The reaction RuO4 → RuO3* + O* at a full inhibitor layer of butanethiol (bound by BuSH → C4H9S* + ½ H2; 5.7 per nm²) on bare Ru(0001) (1.57 nm² cell, gas at 10 Pa) was studied in transition-state theory on rev-vdW-DF2//r²SCAN+rVV10 (remark: not checked against measurements; each molecule is taken to wait as the bound ion; from a constrained structure, not a true saddle; the inhibitors move aside, over an unknown barrier; the rate leaves out the wait in a deeper state, so may be far too fast; the top may be a constrained point on the way into the layer; with estimated vibrations), where its log10 of the rate constant of the reverse reaction in s⁻¹ at 250 °C equals -18.3 and its log10 of the reaction probability at 250 °C equals -9.8. Within transition-state theory on rev-vdW-DF2//r²SCAN+rVV10, the reaction Mo(NMe2)3* + H2 → MoH(NMe2)2* + HNMe2 on methylated amorphous SiO2 (a model of SiOCH), with 2.8 Si-CH3 and 1.4 OH per nm², carrying the product of O-H* + Mo(NMe2)4 → O-Mo(NMe2)3* + HNMe2 (1.45 nm² cell, gas at 10 Pa) (remark: not checked against measurements; a structure isn't fully relaxed; one patch of a glass that a learned potential made; the reference surface isn't in its lowest form; the reference surface relaxed to a lower form; the slab may have a lower form) is found to have a log10 of the rate constant of the reverse reaction in s⁻¹ at 250 °C of 4.7, an E_a for desorption of the gaseous product (Arrhenius, 250 °C) of 0.63 eV and a decadic logarithm of the rate constant for release of the gaseous product from the surface in s⁻¹ at 250 °C of 11.2. Within transition-state theory on rev-vdW-DF2//r²SCAN+rVV10, the reaction Ru(acac)2(CO)2 → C12H13O6Ru* + H* (by C-H scission; Ru(acac)2(CO)2 = bis(acetylacetonato)dicarbonylruthenium) on Mo(110) (clean surface) (supercell area 1.54 nm², p_gas = 10 Pa) (remark: this method missed its lab check on sticking probabilities; a lower path may exist; with estimated vibrations) is found to have a log10 of the rate constant of the reverse reaction in s⁻¹ at 250 °C of -1.9 and a log10 of the reaction probability at 250 °C of 0.0. The reaction [C2H5S]* + Mo(CO)6 → [C2H5S]Mo(CO)5* + CO at a full inhibitor layer of ethanethiol (bound by EtSH → C2H5S* + ½ H2; 5.0 per nm²), less one molecule per cell, on clean (100)-oriented TiN surface (supercell area 1.78 nm², p_gas = 10 Pa) was studied in transition-state theory on optB88-vdW//r²SCAN+rVV10 (remark: not checked against measurements; other bonds change too; with estimated vibrations), where its log10 of the rate constant of the reverse reaction in s⁻¹ at 250 °C equals 10.2. Within transition-state theory on rev-vdW-DF2//r²SCAN+rVV10, the reaction O-H* + MoO2(acac)2 → O-MoO2(acac)* + Hacac (MoO2(acac)2 = bis(acetylacetonato)dioxomolybdenum) on native copper oxide modeled as Cu2O(100) with 5.6 bridging OH nm⁻² (supercell area 1.43 nm², p_gas = 10 Pa) (remark: this method missed its lab check on sticking probabilities; a lower path may exist; a structure isn't fully relaxed; crowded by its periodic images; the saddle covers only part of the step) is found to have a log10 of the rate constant of the reverse reaction in s⁻¹ at 250 °C of 9.9. The reaction Hf(NEtMe)4 → HfC12H32N4(H)* (in which the surface's O-H bond parts, with what it took from the surface in brackets; Hf(NEtMe)4 = tetrakis(ethylmethylamido)hafnium) at a full inhibitor layer of butylphosphonic acid (bound by BuPO3H2 + OH* → PC4H10O3* + H2O; 3.3 per nm²), less one molecule per cell, on amorphous HfO2 with 6.7 OH per nm² (1.19 nm² cell, gas at 10 Pa) was studied in transition-state theory on optB88-vdW//r²SCAN+rVV10 (remark: not checked against measurements; from a constrained structure, not a true saddle; one patch of a glass that a learned potential made; with estimated vibrations), where its log10 of the rate constant of the reverse reaction in s⁻¹ at 250 °C equals 6.6. The reaction O-H* + Hf(NMe2)4 → O-Hf(NMe2)3* + HNMe2 (Hf(NMe2)4 = tetrakis(dimethylamido)hafnium) at a full inhibitor layer of pyridine (bound by pyridine → pyridine*; 1.9 per nm²), less one molecule per cell, on non-crystalline RuO2 skin on Ru(0001) carrying 3.8 OH groups per nm² (native oxide of ruthenium, modelled) (supercell area 1.57 nm², p_gas = 10 Pa) was studied in transition-state theory on optB88-vdW//r²SCAN+rVV10 (remark: not checked against measurements; from a constrained structure, not a true saddle; its electronic state is in doubt; one patch of a glass that a learned potential made; with estimated vibrations), where its log10 of the rate constant of the reverse reaction in s⁻¹ at 250 °C equals 10.9 and its log10 of the reaction probability at 250 °C equals 0.0. The reaction Ru(EtCp)(dmpd) → RuC14H20* (in which its Ru-C bond parts; Ru(EtCp)(dmpd) = (2,4-dimethylpentadienyl)(ethylcyclopentadienyl)ruthenium) on amorphous MoO3 with 4.1 OH per nm² (a model of molybdenum's native oxide) (1.46 nm² cell, gas at 10 Pa) was studied in transition-state theory on rev-vdW-DF2//r²SCAN+rVV10 (remark: this method missed its lab check on sticking probabilities; a spin crossing wasn't calculated; an approximate top, which may be no true saddle; its electronic state is in doubt; one patch of a glass that a learned potential made; the path was followed in a higher electronic state; with estimated vibrations), where its log10 of the rate constant of the reverse reaction in s⁻¹ at 250 °C equals 5.1. The reaction C4H11O3Si* + H2O → Si(nBu)(OH)3 + OH* at a full inhibitor layer of butyltrihydroxysilane (bound by Si(nBu)(OH)3 → SiC4H11O3* + ½ H2; 5.4 per nm²) on Cu(111) (clean surface) (supercell area 1.48 nm², p_gas = 10 Pa) was studied in transition-state theory on optB88-vdW//r²SCAN+rVV10 (remark: r2SCAN+rVV10 missed its lab check on layers' densities and losses; a higher saddle may lie on the way; a lower path may exist), where its log10 of the rate constant of the reverse reaction in s⁻¹ at 250 °C equals 12.7 and its log10 of the reaction probability at 250 °C equals -10.4. The reaction MoCl5 → MoCl4* + Cl* at a full inhibitor layer of pyridine (bound by pyridine → C5H4N* + ½ H2; 5.2 per nm²), less one molecule per cell, on bare c-TaN(100) (distorted) (supercell area 1.54 nm², p_gas = 10 Pa) was studied in transition-state theory on optB88-vdW//r²SCAN+rVV10 (remark: not checked against measurements; each molecule is taken to wait as the bound ion; from a constrained structure, not a true saddle; the ideal slab's distortion is peculiar to this cell; the top may be a constrained point on the way into the layer; with estimated vibrations), where its log10 of the rate constant of the reverse reaction in s⁻¹ at 400 °C equals 10.8. The reaction C3H9OSi* + H2O → C3H10OSi + OH* at a full inhibitor layer of (dimethylamino)trimethylsilane (bound by SiMe3(NMe2) + H* → SiC3H9* + C2H7N; 2.8 per nm²) on wurtzite-type CoO(0001) surface with a bridging OH coverage of 5.7 nm⁻² (model of the native oxide of Co) (supercell area 1.40 nm², p_gas = 10 Pa) was studied in transition-state theory on rev-vdW-DF2//r²SCAN+rVV10 (remark: r2SCAN+rVV10 missed its lab check on layers' densities and losses; a higher saddle may lie on the way; the saddle may be that of another motion; the top comes before the co-reactant splits; this method nearly closes the oxide's gap), where its log10 of the rate constant of the reverse reaction in s⁻¹ at 250 °C equals 7.4 and its log10 of the reaction probability at 250 °C equals -8.1. Within transition-state theory on optB88-vdW//r²SCAN+rVV10, the reaction Hf(NMe2)4 → Hf(NMe2)3* + NMe2* (Hf(NMe2)4 = tetrakis(dimethylamido)hafnium) at a full inhibitor layer of butanethiol (bound by BuSH → C4H9S* + ½ H2; 6.5 per nm²), less one molecule per cell, on clean (110)-oriented NiAl surface (supercell area 0.92 nm², p_gas = 10 Pa) (remark: not checked against measurements; a lower path may exist; a product has no bond to the surface, and might desorb; a surface atom is drawn up, over an unknown barrier; an inhibitor lifts off the surface, over an unknown barrier; an unconfirmed saddle; includes a rearrangement of the surface; the inhibitors move aside, over an unknown barrier; the reference layer relaxed to a lower form; with estimated vibrations) is found to have a log10 of the rate constant of the reverse reaction in s⁻¹ at 250 °C of 8.4. Within transition-state theory on r²SCAN+rVV10, the reaction MoCl5 → MoCl4* + Cl* at a full inhibitor layer of octylphosphonic acid (bound by OctPO3H2 → PC8H18O3* + ½ H2; 5.4 per nm²), less one molecule per cell, on W(110) (clean surface) (supercell area 1.48 nm², p_gas = 10 Pa) (remark: not checked against measurements; an inhibitor lifts off the surface, over an unknown barrier; from a constrained structure, not a true saddle; includes a rearrangement of the surface; other bonds change too; the inhibitors move aside, over an unknown barrier; the reference layer relaxed to a lower form; the top may be a constrained point on the way into the layer; the top may be too high; with estimated vibrations) is found to have a log10 of the rate constant of the reverse reaction in s⁻¹ at 400 °C of -3.5 and a log10 of the reaction probability at 400 °C of 0.0. Within transition-state theory on rev-vdW-DF2//r²SCAN+rVV10, the reaction Hf(NMe2)4 → C8H23HfN4* + H* (by C-H scission; Hf(NMe2)4 = tetrakis(dimethylamido)hafnium) at a full inhibitor layer of butanethiol (bound by BuSH → C4H9S* + H*; 3.6 per nm²) on bare CoSi2(111), ending in a Si-Co-Si trilayer (1.10 nm² cell, gas at 10 Pa) (remark: not checked against measurements; a product has no bond to the surface, and might desorb; from a constrained structure, not a true saddle; with estimated vibrations) is found to have a log10 of the rate constant of the reverse reaction in s⁻¹ at 250 °C of 8.2. The reaction C4H9S* → C4H9* + S* at a full inhibitor layer of butanethiol (bound by BuSH → C4H9S* + ½ H2; 5.7 per nm²) on Ir(111) (clean surface) (1.59 nm² periodic slab model) was studied in transition-state theory on r²SCAN+rVV10 (remark: this method missed its lab check on layers' densities and losses; the products may lie far above their lowest places; with estimated vibrations), where its log10 of the rate constant of the reverse reaction in s⁻¹ at 250 °C equals 7.7. The reaction O-H* + MoF6 → O-MoF5* + HF (with that O pulled off the surface in the product's settled form) on amorphous InGaZnO4 surface bearing 6.9 OH groups per nm² (supercell area 1.16 nm², p_gas = 10 Pa) was studied in transition-state theory on rev-vdW-DF2//r²SCAN+rVV10 (remark: this method missed its lab check on sticking probabilities; a lower, reacted state exists; one patch of a glass that a learned potential made; other bonds change too; the slab has a lower form; with estimated vibrations), where its log10 of the rate constant of the reverse reaction in s⁻¹ at 250 °C equals 7.5 and its log10 of the reaction probability at 250 °C equals 0.0. The reaction O-H* + SiMe2(C2H4CF3)(NMe2) → O-SiMe2(C2H4CF3)* + HNMe2 (SiMe2(C2H4CF3)(NMe2) = (dimethylamino)dimethyl(3,3,3-trifluoropropyl)silane) on amorphous Al2O3 surface bearing 7.2 OH groups per nm² (supercell area 1.11 nm², p_gas = 10 Pa) was studied in transition-state theory on r²SCAN+rVV10 (remark: this method missed its lab check on sticking probabilities; a higher saddle may lie on the way; one patch of a glass that a learned potential made; the saddle covers only part of the step; the slab has a lower form), where its log10 of the rate constant of the reverse reaction in s⁻¹ at 250 °C equals -3.5. The reaction C5H14NSi* → CH2* + C4H12NSi* at a full inhibitor layer of (dimethylamino)trimethylsilane (bound by SiMe3(NMe2) → SiC5H14N* + ½ H2; 2.0 per nm²) on Rh(111) (clean surface) (0.99 nm² periodic slab model) was studied in transition-state theory on optB88-vdW//r²SCAN+rVV10 (remark: r2SCAN+rVV10 missed its lab check on layers' densities and losses; its electronic state is in doubt; r2SCAN+rVV10's magnetism here may be an artefact; the products may lie far above their lowest places; with estimated vibrations), where its log10 of the rate constant of the reverse reaction in s⁻¹ at 250 °C equals 7.8. Within transition-state theory on r²SCAN+rVV10, the reaction Ru(dmbd)(CO)3 → Ru(dmbd)(CO)2* + CO* (Ru(dmbd)(CO)3 = tricarbonyl(2,3-dimethylbutadiene)ruthenium) on bare NiSi(010), in the setting Pnma, whose b is the shortest axis (1.13 nm² cell, gas at 10 Pa) (remark: this method missed its lab check on sticking probabilities; a lower, reacted state exists; the slab has a lower form) is found to have a log10 of the rate constant of the reverse reaction in s⁻¹ at 250 °C of 5.6. Within transition-state theory on rev-vdW-DF2//r²SCAN+rVV10, the reaction C4H10O3P* + H2O → BuPO3H2 + OH* at a full inhibitor layer of butylphosphonic acid (bound by BuPO3H2 → PC4H10O3* + H*; 3.8 per nm²) on clean C54-TiSi2(001) (supercell area 1.57 nm², p_gas = 10 Pa) (remark: r2SCAN+rVV10 missed its lab check on layers' densities and losses; the saddle may be that of another motion; the slab has a lower form) is found to have a log10 of the rate constant of the reverse reaction in s⁻¹ at 250 °C of 12.3 and a log10 of the reaction probability at 250 °C of -22.1. The reaction Ru(cymene)(chd) → C16H21Ru* + H* (by C-H scission; Ru(cymene)(chd) = (1,3-cyclohexadiene)(p-cymene)ruthenium) on Pt(111) (clean surface) (supercell area 1.07 nm², p_gas = 10 Pa) was studied in transition-state theory on r²SCAN+rVV10 (remark: this method missed its lab check on sticking probabilities; a higher saddle may lie on the way; crowded by its periodic images; its electronic state is in doubt), where its log10 of the rate constant of the reverse reaction in s⁻¹ at 250 °C equals 7.7 and its log10 of the reaction probability at 250 °C equals 0.0.